crystal & space group & theory & remark & total magnetic moment per atom [Bohr magnetons per atom] \\
\hline
Cs4Ag21Cd12 & P-3 & r²SCAN+rVV10 & the magnetic order is undecided & 0.02 \\
Nd₆ScMg₂₂ & R3m, rhombohedral & DFT (r2SCAN) & 4f moments left out & 0.00 \\
Th₄N₅H & P2/m, monoclinic & DFT (r2SCAN) & - & 0.00 \\
EuAg₁₅BeAl₇B₈O₃₂ & P1, triclinic & DFT (r2SCAN) & the magnetic order is undecided & 0.10 \\
PbSnO4 & Cmmm & DFT (r2SCAN) & - & 0.00 \\
LaZn₃As₃ & Cm, monoclinic & DFT (r2SCAN) & - & 0.00 \\
W2Ge & P4/nmm & DFT (r2SCAN) & - & 0.00 \\
Ce₃C₂N & P-3m1, trigonal & DFT (r2SCAN) & the magnetic order is undecided & 0.00 \\
Li₃Nb₂WO₆ & P-1, triclinic & DFT (r2SCAN) & - & 0.00 \\
K3AgSn2O6 & P21 & DFT (r2SCAN) & - & 0.00 \\
Sr3Sc4Zn10 & P-6m2 & DFT (PBEsol) & - & 0.00 \\
NiPd₃Pt₂ & P4/mmm, tetragonal & DFT (r2SCAN) & - & 0.46 \\